Calculated properties

crystal & symmetry & theory & shear modulus [GPa] & Young's modulus [GPa] \\
\hline
CuV₂O₆ (copper metavanadate) & P-1 & r²SCAN+U & 42 & 104 \\
La3Ru & Pnma & DFT-r2SCAN & 13 & 35 \\
CsRbBa₂Zr₂Nb₂O₁₂ & P-4m2 & DFT-r2SCAN & 98 & 242 \\
ZrGeO₄ (zirconium germanate) & I4₁/amd & DFT-r2SCAN & 89 & 235 \\
Rh₃In₅AlTe & Fmm2 & DFT-PBEsol & 47 & 122 \\
LiGaMo₄O₈ & F-43m & r²SCAN+U & 45 & 121 \\
Mn₉Pt₂B₈ & Pbam & DFT-r2SCAN & 125 & 306 \\
RbZn₂VMoO₈ & P-1 & DFT-r2SCAN & 23 & 55 \\
Sr₃InN₃ & P6₃/m & DFT-r2SCAN & 42 & 105 \\
NbSbO₅ & P2₁/c & DFT-PBEsol & 75 & 185 \\
ScBe₄C₂N & R3m & DFT-r2SCAN & 200 & 451 \\
Ca₃Be₂As₂S₂ & R-3m & r²SCAN+rVV10 & 50 & 121 \\
RbMgBi & P4/nmm & r²SCAN+rVV10 & 13 & 32 \\
Cu₂IrO₃ & C2/m & DFT-r2SCAN & 32 & 91 \\
LiCuMgSe₂ & P3m1 & DFT-r2SCAN & 32 & 82 \\
LiSbF₆ (lithium hexafluoroantimonate) & R-3 & DFT-r2SCAN & 20 & 44 \\
Cu₂NiAl & I4/mmm & DFT-PBEsol & 56 & 151 \\
MgGa2Te4 & I-4 & r²SCAN+rVV10 & 17 & 44 \\
HgIn₁₄Se₁₄ & R3 & r²SCAN+rVV10 & 13 & 32 \\
Rb₂CdSnTe₄ & I-42m & r²SCAN+rVV10 & 12 & 31 \\
TaWC₂ & P6₃/mmc & DFT-r2SCAN & 170 & 440 \\
CsLa₂Te₂F₃ & R-3m & DFT-r2SCAN & 17 & 45 \\
B8 magnesium telluride & - & DFT-r2SCAN & 24 & 62 \\
LuPa3N4 & P4/nmm & DFT-r2SCAN & 107 & 277 \\